Calculated properties

1. monoclinic intermetallic RhBi4 in C2/m, neutral Bi-site vacancy (V_Bi), 30 atoms per supercell: r2SCAN electronic density of states near the Fermi level (within about 0.4 eV) 0.508 states/eV per atom
2. rhombohedral intermetallic Mg4Pt2Ag in R-3m, Ni at the Ag position (Ni_Ag), 1 of 4 replaced: SevenNet-l3i5 (machine-learned potential) substitution energy 0.2 eV
3. hexagonal Ti3TaC2 (titanium tantalum carbide) in P63/mmc, neutral Ti-on-Ta antisite defect (Ti_Ta), 48 atoms per supercell: r2SCAN+SOC electronic density of states near the Fermi level (within about 0.4 eV) 0.585 states/eV per atom
4. trigonal ScHfN (scandium hafnium nitride) in P3m1, (11-20) slab, film 4.8 angstroms in thickness: HISS electronic density of states near the Fermi level (within about 0.2 eV) 0.612 states/eV per atom
5. monoclinic ordered W0.5Mo0.5S0.5Se1.5 in P2/m, two-dimensional structure, 2L: r2SCAN+D3(BJ) reciprocal of the direction-averaged inverse hole effective mass 1.346 m₀
6. scheelite scandium orthovanadate, Se at the vanadium position (Se_V), 1 of 8 replaced: HSE06 theoretical HOMO-LUMO energy gap ΔEHL 1.870 eV, net spin magnetic moment per cell 1 Bohr magnetons, maximum site-projected spin moment 0.799 Bohr magnetons
7. tetragonal YRh5SnP2 (yttrium rhodium tin phosphide) in P4/mmm, neutral P-site vacancy (V_P), 36 atoms per supercell: r2SCAN+rVV10 electronic density of states near the Fermi level (within about 0.4 eV) 0.505 states/eV per atom
8. tetragonal intermetallic CoPd3 in P4/mmm, (1 1 0) slab, film 3.8 angstroms in thickness: SevenNet-l3i5 (machine-learned potential) γ_surf 1.4 J/m2
9. hexagonal Mn3Cu4Ge2 (manganese copper germanide) in P-62m, (10-10) slab, film 6.0 angstroms in thickness: r2SCAN+rVV10 E_vac − EF 4.5 eV
10. intermetallic IrRh4, slab model of the (110) surface, thickness ≈ 8 Å, indexed as {210} in the underlying cubic cell, Pt substituted for the outermost Rh: HSE12s E_vac − EF 5.2 eV
11. monoclinic magnesium pyrovanadate in C2/m, (1 1 0) slab, film 5.0 angstroms in thickness: HSE06 γ_surf 0.5 J/m2
12. Nb2Ru6B in Fm-3m, W substituting for Nb, 1 in 8: PET-OMat-S (machine-learned potential) substitution energy 0.6 eV
13. monoclinic Ba2Y2O5 (barium yttrium oxide) in C2/m, (0 1 0) slab, film 4.3 angstroms in thickness: HSE12 EA 0.8 eV
14. tetragonal intermetallic YNb2Al4 in I4/mmm, Ta at the Nb position (Ta_Nb), 1 of 8 replaced: HSE06 electronic density of states near the Fermi level (within about 0.4 eV) 0.383 states/eV per atom
15. orthorhombic GaAl5Sb6 (gallium aluminum antimonide) in Pmm2, neutral Ga-on-Sb antisite defect (Ga_Sb) (site 1 of 4), 48 atoms per supercell: r2SCAN average outward displacement of the defect's nearest neighbors -0.154 angstrom, max. displacement of host atoms 0.162 angstrom
16. hexagonal intermetallic BaAuSn in P-6m2, (11-20) slab, film 4.9 angstroms in thickness: WC (remark: doubtful) electronic density of states near the Fermi level (within about 0.2 eV) 0.470 states/eV per atom
17. monoclinic copper germanium telluride in Cm: HSE06 electronic density of states near the Fermi level (within about 0.4 eV) 0.097 states/eV per atom
18. triclinic HHgI in P1, two-dimensional structure, 1-layer slab: rev-vdW-DF2 (remark: doubtful) reciprocal of the direction-averaged inverse hole effective mass 3.195 m₀
19. orthorhombic Ti5Ru6As (titanium ruthenium arsenide) in Immm: HSE06 (remark: doubtful: it includes the strain energy of another functional's geometry) enthalpy of formation -0.9 eV per atom
20. rhombohedral Sc2PbHfO6 (scandium lead hafnium oxide) in R3, Cd at the Sc position (Cd_Sc) (site 2 of 2), 1 of 8 replaced: DD-RSH-CAM theoretical widest band gap in the vicinity of the Fermi level 2.705 eV, theoretical HOMO-LUMO energy gap ΔEHL 1.840 eV, net spin magnetic moment per cell 1 Bohr magnetons, maximum site-projected spin moment 0.206 Bohr magnetons
21. hexagonal TiMnSb (titanium manganese antimonide) in P63/mmc, (11-20) slab, film 6.7 angstroms in thickness: PBEsol (remark: doubtful) γ_surf 1.2 J/m2
22. tetragonal intermetallic ZrPtIn5 in P4/mmm: LDA electronic density of states near the Fermi level (within about 0.4 eV) 0.482 states/eV per atom
23. triclinic ordered K0.25Na0.75HS in P1: DD-r2SCANH median of the energy distribution of optical transitions 10.72 eV
24. monoclinic Cl4MoOTl in C2, two-dimensional structure, 2L: r2SCAN+rVV10 maximum site-projected spin moment 0.469 Bohr magnetons
25. Ti3RuPd4 in P4/mmm, (110) surface, 6.7 Å film: BEEF-vdW (remark: doubtful: it includes the strain energy of another functional's geometry) γ_surf 1.7 J/m2
26. cubic intermetallic V3Mo in Fm-3m, neutral Mo-site vacancy (v_Mo), 32 atoms per supercell: r2SCAN electronic density of states near the Fermi level (within about 0.4 eV) 1.335 states/eV per atom
27. ScNi in Pm-3m, (110) surface, 13.3 Å film: MACE-MPA-0 (machine-learned potential) γ_surf 1.1 J/m2
28. tetragonal intermetallic CaPdPtAu4 in I-4m2: PBEsol enthalpy of formation -0.4 eV per atom
29. TaOI2 in C2/m: rVV10 conduction-band effective mass 0.84 m₀
30. hexagonal LiNbTe2 (lithium niobium telluride) in P63/mmc, neutral Li-on-Nb antisite defect (Li_Nb), 32-atom cell, chemical potentials of the pure elements: r2SCAN (remark: doubtful: it includes the strain energy of another functional's geometry) E_f 1.2 eV
31. orthorhombic intermetallic Mn2Fe2Co in Fmmm: r2SCAN (remark: doubtful: it relaxed to a cell whose proportions differ from the given one's by over 8%) enthalpy of formation 0.1 eV per atom
32. K3VO4 in I-42m, (100) surface, 13.9 Å film: BLYP (remark: doubtful: it includes the strain energy of another functional's geometry) γ_surf 0.4 J/m2